Simulation summary

bare Ge(100), with buckled dimers (p(2×2)), band of the symmetric C-H stretch of CH3 bonded to N (the lower in wavenumber of 2 such; one mode per cell) at the reacting site after the step Hf(NEtMe)4 → Hf(NEtMe)3* + NEtMe*, 1.3 nm² cell / r²SCAN+rVV10 (remark: the product may have lower forms) / harmonic frequency ω 2937 cm⁻¹ / 0→1 transition wavenumber (Morse oscillator estimate) 2805 cm⁻¹ / harmonic frequency ω of the deuterated analog (D for H) 2108 cm⁻¹
bare ruthenium (0001) substrate, band of the scissor of NH2 bonded to two Ru (one mode per cell) at the reacting site before the step NH2* → NH* + H* (earlier: NH2 is adsorbed alone), A_cell = 1.0 nm² / r²SCAN+rVV10 (remark: such values missed their lab check in r2SCAN+rVV10) / harmonic frequency ω 1548 cm⁻¹ / harmonic frequency ω of the deuterated analog (D for H) 1139 cm⁻¹
α-cristobalite SiO2(101) with 4.9 single silanols per nm², band of the bend of OH bonded to Si (the highest in wavenumber of 3 such; one mode per cell) at the reacting site before the step O-Ru(C5H5)(CO)2* + H2O → O-Ru(OH)(CO)2* + CpH (earlier: RuCpEt(CO)2 binds at O-H and loses Et as C2H6), 1.6 nm² cell / rev-vdW-DF2 (remark: such values missed their lab check in r2SCAN+rVV10) / harmonic frequency ω 1085 cm⁻¹
β-Si3N4(10-10) (NH2: 4.5 nm⁻², NH: 4.5 nm⁻²), band of the N-H stretch of NH bonded to two Si (2 modes per cell) at the reacting site after the step N-H* + Hf(NMe2)4 → N-Hf(NMe2)3* + HNMe2, A_cell = 1.3 nm² / rev-vdW-DF2 (remark: such values missed their lab check in r2SCAN+rVV10; the product may have lower forms) / intensity-weighted band center in the harmonic approximation 3446 cm⁻¹
(-111) facet of monoclinic ZrO2 hydroxylated to 4.5 bridging OH sites per nm², band of the Hf-Cl stretch of Cl bonded to Hf (one mode per cell) at the reacting site before the step O-H* + O-HfCl3* → (O)2HfCl2* + HCl (earlier: HfCl4 binds at O-H and loses Cl as HCl), A_cell = 1.3 nm² / r²SCAN+rVV10 (remark: such values missed their lab check in r2SCAN+rVV10; less sure, as it couples to atoms that were held) / harmonic frequency ω 343 cm⁻¹ / harmonic frequency ω of the deuterated analog (D for H) 341 cm⁻¹
wurtzite GaN (space group P63mc), B on Ga's site next to interstitial N, charge +2, Cs symmetry, local vibrational mode: the 2nd highest of 11 / RPBE at r²SCAN's lattice / harmonic frequency ω 1135 cm⁻¹
(001) facet of monoclinic HfO2 hydroxylated to 7.6 bridging OH sites per nm², band of the skeletal bend at Hf bonded to six O (mixed with the Mo-O stretch of O bonded to two Hf and Mo; skeletal bend at Mo bonded to Cl and five O; one mode per cell) at the reacting site before the step O-H* + O-MoO2Cl* → (O)2MoO2* + HCl (earlier: MoO2Cl2 binds at O-H and loses Cl as HCl), A_cell = 1.1 nm² / r²SCAN+rVV10 (remark: such values missed their lab check in r2SCAN+rVV10; less sure, as it couples to atoms that were held) / harmonic frequency ω 630 cm⁻¹ / harmonic frequency ω of the deuterated analog (D for H) 637 cm⁻¹
tungstenite (WS2) (space group No. 194), C_S center, 2H polytype, at the measured lattice, charge -2, C3v symmetry, local vibrational mode: the 2nd highest of 3 / RPBE / harmonic frequency ω 603 cm⁻¹